Calculated properties

intermediate in the aqueous cleavage of the Si-O bond of Si(GeH3)3-OH (a cluster model of SiGe) by OH⁻, 3 further explicit waters, etchant at 1 mol/L, associative path; at this point: adduct
functional: ωB97M-V/SMD//B3LYP-D4
Si(central)–O(leaving) Wiberg index: 0.65
IAO partial charge of the central Si: 0.91 e
IAO charge on the leaving O: -0.87 e

second transition state in the aqueous cleavage of the Si-O bond of Si(OH)F2-OH by H3PO4 with H3O⁺, 3 further explicit waters, etchant at 1 mol/L, its parts already together, associative path; at this point: H transfer
functional: ωB97M-V/SMD//B3LYP-D4
Si(central)–O(leaving) Wiberg index: 0.50
IAO partial charge of the central Si: 1.99 e
IAO charge on the leaving O: -0.79 e

first intermediate (INT1) of the SiF₃-OSiH₃ + HF₂⁻ reaction in water (Si–O bond cleavage, cluster model of SiO₂), 1 further explicit water, etchant at 1 mol/L, associative path; at this point: adduct
functional: ωB97M-V/SMD//B3LYP-D4
Si(central)–O(leaving) Wiberg index: 0.66
IAO partial charge of the central Si: 2.05 e
IAO charge on the leaving O: -1.01 e

TS1 of the acid hydrolysis, with H₃O⁺ in aqueous solution, of the Si-O bond linking Si(OSiH₃)(OH)₂ and OSiH₃ in a SiO₂ cluster model, 6 further explicit waters, etchant at 1 mol/L, associative path; at this point: Si-O forms
functional: ωB97M-V/SMD//B3LYP-D4
Si(central)–O(leaving) Wiberg index: 0.64
IAO partial charge of the central Si: 1.90 e
IAO charge on the leaving O: -1.01 e
Wiberg bond index (WBI) for the incipient Si–O bond: 0.21